DFT results

## the reaction Ru(PhEt)(chd)* → Ru(cyclo[C(CHCH3)CHCHCHCHCH])(chd)* + H* on Ru(0001) precovered with 0.6 PhEt per nm², 1.59 nm² cell, PhEt: ethylbenzene, chd: 1,3-cyclohexadiene
optB88-vdW//rev-vdW-DF2 results
remark: the same calculation in rev-vdW-DF2 missed its lab check on clean surfaces' barriers
activation energy (Ea) relative to the adsorbed reactant state: 0.39 eV
ΔETS relative to the clean surface (gas-phase reference for both): 0.25 eV

## polar orthorhombic HfO2 (space group 29) with cation-site Ba at 6.25% and compensating O vacancies on 3.12% of the O sublattice, unstressed, one Hf30Ba2O62 SQS, uniform polarization inversion, SA-type oxygen displacement across the cation planes, Pbcm structure on the path
HSE06 on r2SCAN+rVV10 geometries results
remark: not checked against measurements
transition-state energy for polarization switching, relative to the initial polar state: 159.7 meV per formula unit

## the midpoint of the slip by 1/6[11-2] on (111) in a random fcc Ir0.5Rh0.5 alloy, without segregation
r²SCAN results
remark: not checked against measurements
gamma-surface energy (GSFE): 599 mJ/m²

## fragmentation of an isolated H2NCH2CH2NH2 molecule into CH2NH2⁻ and CH2NH2 upon electron attachment, parent molecule: ethylenediamine
B2GP-PLYP-D3(BJ)//ωB97X-D3(BJ) results
remark: not checked against measurements
0 K thermochemical threshold energy: 3.71 eV

## the reaction 12 Al(CH3)2Cl(g) + ScBr3(g) → Al3Sc(s) + 6 Al(CH3)Cl2(g) + 3 AlBr(g) + 18 CH3(g)
ωB97M-V with measured sublimation enthalpies and rev-vdW-DF2's formation energy of the solid results
remark: this method missed its lab check
ΔrH(298 K): 36.08 eV

## monoclinic ZrO2 in P21/c, Ru on Zr's site, net spin 3 μB at charge +1 and 2 μB at charge 0
HSE results
remark: the host also self-traps holes; such barriers missed their lab check, and real ones can be far lower
classical hole trapping barrier from configuration-coordinate potential energy curves, defect charge 0 before capture: 0.43 eV
Marcus-theory energy barrier to hole capture, initial charge 0: 0.35 eV

## gaseous OsOCl, name: chlorooxoosmium
ωB97X-D3(BJ) results
ZPE correction: 0.102 eV

## formation of Zn(C2H4)(C2H5) and H2 from Zn(C2H5)2 and a free H atom via gas-phase abstraction
transition-state theory with Eckart tunneling on PW6B95-D3(BJ)//ωB97X-D3(BJ) results
log10 of the high-pressure-limit rate constant (cm³ molecule⁻¹ s⁻¹) at 100 °C: -12.6
log10 of the high-pressure-limit rate constant (cm³ molecule⁻¹ s⁻¹) at 200 °C: -12.2
log10 of the high-pressure-limit rate constant (cm³ molecule⁻¹ s⁻¹) at 300 °C: -11.8
log10 of the high-pressure-limit rate constant (cm³ molecule⁻¹ s⁻¹) at 400 °C: -11.6

## low quartz (silica), substitutional Re on the Si site, ground-state structure at each charge state q
r²SCAN results
remark: the supercell may bias an open shell's anisotropy; not checked against measurements
sensitivity of the defect formation energy to biaxial tensile strain in the (001) plane, charge state +2, electron chemical potential at the VBM: 39 meV/%
rate of change of the formation energy with uniaxial-stress tensile strain along [100], q = +2, Fermi energy at the valence band edge, lowest value over orientations: 13 meV/%
formation energy change per unit tensile strain under [100] uniaxial stress, highest value over orientations, q = +2, EF at the valence band maximum: 23 meV/%

## gaseous SnH3(NHMe), name: trihydrido(methylamido)tin
binary-encounter-Bethe (BEB) theory on Hartree-Fock orbitals with an ωB97M-V threshold results
remark: not checked against measurements
Maxwellian EII rate coefficient at kT_e = 2 eV: 3.5e-16 m³/s
Maxwellian EII rate coefficient at kT_e = 3 eV: 2.6e-15 m³/s
Maxwellian EII rate coefficient at kT_e = 5 eV: 1.6e-14 m³/s
Maxwellian EII rate coefficient at kT_e = 10 eV: 7.7e-14 m³/s

## nitrogen substituting for oxygen in amorphous InGaZnO4, O site with d(O–Ga) = 1.89 Å, d(O–Zn) = 2.02 Å, d(O–In) = 2.18 Å in the defect-free cell
HISS results
remark: a learned potential made the glass; not checked against measurements, and a related check on crystals missed; a single hole may be bound too weakly; one site in one model
(+/0) CTL below the CBM: 1.90 eV
(0/-) CTL below the CBM: 1.14 eV
(+/0) CTL above the VBM: 1.50 eV
(0/-) CTL above the VBM: 2.25 eV

## capture of a free electron by vapor-phase Fe(C2H4)(CO)4 with dissociation to Fe(CO)4⁻ + C2H4
B2GP-PLYP-D3(BJ)//ωB97X-D3(BJ) results
remark: not checked against measurements; the double hybrid and the other functionals disagree; spin-contaminated
0 K thermochemical threshold energy: 0.52 eV

## amorphous In-Ga oxide (In:Ga = 1:1), In atom (neighbours O at 2.06, 2.09, 2.12, 2.15 and 2.39 Å; nearest metal In at 3.29 Å; 2.2 Å from the defect) at an O vacancy (charge +2; the missing O was bonded to 2 In and 1 Ga; nearest metals In at 2.2 Å, In at 2.2 Å, Ga at 2.3 Å, Ga at 3.5 Å and Ga at 3.5 Å)
LAK ΔSCF on r2SCAN geometries results
remark: not checked against measurements; a learned potential made the glass; without the cell's charged background, about 0.2 eV higher per unit of positive charge
In 3d XPS binding energy shift vs. the mean over In atoms in the defect-free film: 0.67 eV

## amorphous Al2O3 surface at a coverage of 7.2 F atoms per nm², Cl atom (bonded to Si) of intact adsorbed SiH2Cl2, adsorbed at an areal density of 0.90/nm²
r2SCAN ΔSCF on r2SCAN+rVV10 geometries results
remark: not checked against measurements; one small patch, and a learned potential made the glass; the surface is metastable, as it has a lower form
Cl 2p3/2 XPS chemical shift referenced to the Cl atom bonded to Si in the free SiH2Cl2 molecule: 0.12 eV
Cl 2p3/2 binding-energy shift excluding final-state relaxation, relative to Cl bound to Si in gaseous SiH2Cl2: 0.83 eV
final-state contribution to the Cl 2p3/2 core-level shift relative to Cl bonded to Si in gas-phase SiH2Cl2: -0.71 eV

## an O vacancy near the interface of orthorhombic Hf0.5Zr0.5O2(100) on amorphous SiO2, 5.0 Å into the amorphous SiO2 from interface 1, total charge +1, reaction: Si-H-Si → Si-Si + H on a nearby anion
HISS results
remark: one path at one site in one model; the end differs between HSE06 and r2SCAN; not checked against measurements
barrier height for the reverse reaction: 0.62 eV
EFS − EIS: 1.07 eV

## Ti at the fcc Cu Σ9 (114)[1-10] symmetric tilt GB, solute swapped for a Cu atom 0.6 Å from the plane of the boundary, one per 1.08 nm² of boundary area
r²SCAN results
remark: this method missed its lab check
energy of the segregated solute minus that of the solute on a substitutional site in bulk Cu: 0.08 eV

## NH3* + F* -> NH2* + HF* step on the Si-terminated tetragonal MoSi2(112) slab
RPBE//rev-vdW-DF2 results
remark: the top lies below the separated reactants or products
energy barrier measured from the isolated adsorbed reactants: 1.18 eV

## InGaZnO4 (R3m) with Ge on 11.1% of the In sites (1.4×10²¹ cm⁻³), crystal with Ga and Zn in separate layers, periodic array of neutral dopants, at the undoped r2SCAN lattice, no spin-orbit coupling
r²SCAN results
remark: the same calculation in HSE06 missed its lab check
calculated bandgap shift upon doping, measured between the host-like band edges: -0.183 eV

## bare monoclinic HfO2(001), ordered monolayer of the thiol C2H6S (R-SH → RS* + H*, R = ethyl, H* on a surface anion)
BEEF-vdW on rev-vdW-DF2 geometries results
remark: not checked against measurements; a small difference, which magnifies errors
grafting energy per additional molecule between grafting densities of 2.53 and 3.79 nm⁻² (negative = favourable): -0.5 eV

## bare NiAl(110), F atom (bonded to W, and to Al of the surface; F-W 2.18 Å, F-surface Al 1.80 Å; one of 2 alike) of intact adsorbed WF6, coverage 1.08 per nm²
PBEsol ΔSCF on r2SCAN+rVV10 geometries results
remark: not checked against measurements; partly dissociated, with a bond stretched by over 18%; may be in another magnetic state; at best metastable, as a reacted form is lower
chemical shift of the fluorine 1s binding energy relative to fluorine bonded to tungsten in WF6 vapour, corrected by adding the work function of the adsorbate-free surface: -3.57 eV

## amorphous indium gallium zinc oxide with an atomic ratio of In:Ga:Zn = 1:1:2, H atom (neighbours Zn at 1.76 Å (which has 4 O); nearest O at 2.31 and 2.54 Å) with the most spin in its sphere at interstitial H (charge 0; as H on metal; nearest metals Zn at 1.8 Å, Zn at 2.4 Å, Zn at 2.4 Å, Zn at 2.7 Å and Zn at 3.1 Å)
HSE06 on r2SCAN geometries results
remark: a learned potential made the glass; this form is never the stable one in HSE06
isotropic ¹H HFCC: 1036 MHz
weakest principal hyperfine coupling to the hydrogen-1 nucleus: 1034 MHz
principal hyperfine parameter Aii of ¹H (second largest in magnitude): 1037 MHz
largest-magnitude principal value of the ¹H hyperfine tensor: 1038 MHz

## interstitial H in amorphous In-Ga-Zn oxide (In:Ga:Zn = 2:3:1), 174-atom sample no. 3
HSE results
remark: a learned potential made the glass; not checked against measurements; the RPA puts such levels lower in energy; the trap may ionise in a larger cell
EC − ε(+1/-1) with each charge state at its lowest-energy site: -0.35 eV

## gallium nitride (GaN), substitutional P on the Ga site, charge +2, atom: N with 1 P at 1.69 Å and 3 Ga at 2.07 to 2.08 Å, 1.7 Å from the defect
PBEsol ΔSCF on r2SCAN geometries results
remark: such values missed their lab check
N 1s BE shift vs. pristine crystal: 1.71 eV

## bare cubic TaN(100), distorted, C atom (in C6H15NSi; bonded to H, N and 2 C; one of 2 alike) of reacted SiH3(NiPr2) (split into C6H16NSi (on N and Ta) and H (on Ta)), coverage 0.65 per nm²
r2SCAN ΔSCF on r2SCAN+rVV10 geometries results
remark: its lab check passed, but had no case like this; the thin slab distorts; the surface is metastable, as it has a lower form; the slab is probably too thin, so it may be 0.4 eV off; other products may be lower
C 1s core-level binding energy relative to EF (calibrated against one experimental peak): 286.38 eV